We ran the study of a defect in DD-RSH-CAM (with r²SCAN+rVV10's lattice and size correction) on an O-for-H substitution in AcH2I (space group No. 164) and found that its donor ionisation energy E_C − E_D calculated with DD-RSH-CAM is 2.08 eV, its defect acceptor level above the VBM (DD-RSH-CAM) is 2.16 eV and its DD-RSH-CAM energy separation between the deepest defect level and the nearer of the VBM and CBM is 2.08 eV.
We ran r²SCAN on Al in an interstitial position in Ta6CN2 (space group No. 162) and found that its binding energy of a single interstitial Al atom is -5.83 eV, its insertion voltage for a single Al atom is -1.94 V, its excess volume of the cell with one added Al atom over the pristine cell is 13.2 Å3 and its change in the cell's net magnetic moment due to a single aluminum interstitial is 0.00 μ_B.
We ran RPBE on the (112) face of W2NiB2 (space group No. 71) and found that its O adsorption energy (RPBE) is -1.05 eV.
When the (20-21) face of ZrS (space group No. 194) is calculated with r²SCAN+rVV10, the γ_surf is 1.53 J m⁻².
When the (203) face of TaVW (space group No. 129) is calculated with r²SCAN, the electron work function is 4.39 eV.
When Ag2InBSe4 (space group No. 82) is calculated with HSE06, the atomic volume is 23.5 A^3/atom.
When CoTaTe2 (space group P21/c) is calculated with r²SCAN+rVV10, the bulk modulus B_0 is 41 GPa.
When the (105) surface of Fe4Co (space group I4/mmm) is calculated with r²SCAN, the electron work function is 4.90 eV.
We ran r²SCANh on Ag40ZrSi7O32 (space group Cm) and found that its net magnetic moment μ is 0.00 μB/atom.
We ran GGA-PBEsol on Cu2SnSeS2 (space group No. 44) and found that its atomic volume is 20.5 A^3/atom.
We ran r²SCAN on Fe3Ir13 (space group No. 229) and found that its ΔH_f is -0.07 eV per atom.
When Sc2In4O9 (space group No. 165) is calculated with derived from HSE06, and from the study of self-trapping (r²SCAN+rVV10, with the carrier's self-interaction removed), with any spin-orbit correction, the theoretical band gap (including any spin-orbit correction) minus the self-trapped hole level depth is 2.93 eV.
When Bi3SbS6 (space group No. 26) is calculated with HSE06 with spin-orbit coupling, the theoretical VBM–CBM gap is 1.40 eV.
When Ba3YCr4(PO4)8 (space group No. 5) is calculated with r²SCAN+U, the mass density is 3.92 g/cm3 and the decomposition energy ΔE_d (compound minus competing phases) is 38 meV atom⁻¹.
We ran r²SCAN on Sc2Fe3Ga4 (space group No. 36) and found that its ΔH_f is -0.31 eV per atom.
When Ir6ZnGa5 (space group No. 71) is calculated with r²SCAN, the modulus of elasticity in shear is 97 GPa and the E-modulus is 256 GPa.